First-principles data

Crystal	Space group	System	lab value	Method	Remark	Calculated band gap [eV]
ordered BaAl1.5Ga0.5Se4	Pm	-	-	HSE06	-	3.63
GaIn2Sr4	R-3m	-	-	r2SCAN+D4	-	0.00
CoV10	C2/m	(001)-oriented surface, thickness t = 11.1 Å	-	HSE06	-	0.00
AgPt2	-	thin film exposing the (11-20) face, film thickness ~12 Å, {110}-oriented with respect to the parent cubic axes, Li in place of the outermost Ag	-	HSE06	-	0.00
AgPS4Zn	I-4	-	AgPS4Zn (phase not stated): band gap = 2.76 eV	HSE06	-	3.59
AuBr6Cs2Mn	I4/mmm	(100)-oriented surface, thickness t = 7.7 Å	-	HISS	-	2.11
F3Li2Rb	Immm	(100)-oriented surface, thickness t = 3.8 Å	-	HSE06	-	7.46
Ag3Cl4Li	I-42m	(100)-oriented surface, thickness t = 11.6 Å	-	HSE06	-	3.49
PtRh2V3	P4/mmm	-	-	HSE06	-	0.00
CaPS3	R-3	sheet, 4 layers	-	SCAN+rVV10	-	3.21
ordered B2CSe0.5S0.5	I-4	-	-	HSE06	-	1.88
C4Hf4NZr4	C2/m	-	-	r²SCAN	-	0.00
LaMg2Zn4	I4/mmm	(100)-oriented surface, thickness t = 10.4 Å	-	HSE06	-	0.00
Al2In3N2P3	R3m	(11-20)-oriented surface, thickness t = 5.7 Å	-	HSE06	-	1.49
S3Sr	Aea2	(010)-oriented surface, thickness t = 16.1 Å	-	r²SCAN	-	1.49
CaRhSi	P4/nmm	(100)-oriented surface, thickness t = 8.2 Å	-	r²SCAN	-	0.00
Cu3In2O6Sc	C2/m	-	-	DD-RSH-CAM	-	3.22
ordered W1.5Mo0.5TaAl	Pm	-	-	GGA-PBEsol	-	0.00
CdSTe2Zn2	P3m1	(11-20)-oriented surface, thickness t = 8.5 Å	-	HSE12	-	2.78
MnNSiY	P4/nmm	(100)-oriented surface, thickness t = 3.6 Å	-	vdW-DF2	-	0.00
ClHgTe	P-1	atomically thin sheet, 2L	-	LDA	-	0.89
Rb2AgNiF6	Fm-3m	-	-	HSE06	-	0.00
ordered RuSi0.125Ge0.875	R3	-	-	optB86b-vdW	doubtful: the gap is so narrow that the bands may be crossed or inverted	0.12
CaGeIr2Si	I4mm	(100)-oriented surface, thickness t = 8.2 Å	-	v2-sregTM	-	0.00